First-principles data

Crystal & Symmetry & Case & Theory & Remark & Result \\
\hline
WCl5 adsorbed on an α-cristobalite SiO2(101) slab carrying 4.9 Si-CH3 per nm² & - & coverage 0.61 per nm², intact & RPBE-D3//r²SCAN+rVV10 & not checked against measurements; at best metastable, as a reacted form is lower in r2SCAN+rVV10 & Ead (negative values indicate attraction to the surface) -0.44 eV \\
zirconium nitride (ZrN) & Fm-3m & (111) face, 15.9 Å slab, with a stepped cut in a cell of 6.49 × 6.49 Å at 60°, on one of the slab's two faces, for the Zr atom 2.40 Å below the outermost atom & r²SCAN & r2SCAN probably overstates the clean faces' magnetism & Bader effective charge Q 1.73 e; closest Zr-N contact 2.234 Å; atomic magnetic moment 0.03 μB \\
aqueous cleavage of the Si-O bond of Si(OH)3-OH by water (helped by F⁻) & - & 3 further explicit waters, etchant at 1 mol/L, associative path & ωB97M-V/SMD//B3LYP-D4 & this method missed its lab check; the change with temperature is unreliable & Gibbs free energy barrier at 80 °C (largest rise from the reactants or any preceding minimum) 94.6 kJ/mol; log10 of the Eyring rate constant per bond (s⁻¹) at 80 °C and 1 M etchant -1.1 \\
LiNbO3-type LiO3Ta & - & Cu in an interstitial position & r²SCAN with HSE06 band edges & a lower state may be missing; the guest may have taken a host atom's site & zero-phonon line for hole capture in charge state +1 2.85 eV; reorganisation energy λ for hole capture by a centre of charge +1 1.12 eV; average phonon energy for hole capture in charge state +1 49 meV; lower bound on the HR factor for hole capture at charge +1 23.1; classical hole capture barrier (q = +1) 0.66 eV; full width at half maximum of the emission band at room temperature for hole capture at charge +1 0.64 eV \\